Computed values

At the EAM (force field) level, FePd2Ni in I4/mmm, No. 139 (remark: without LO-TO splitting) shows a highest Γ-point phonon frequency of 249 cm^-1.

According to PBEsol, Mg4S2SeTe in P3m1, No. 156 (remark: without LO-TO splitting) has a highest Γ-point phonon frequency of 357 cm^-1.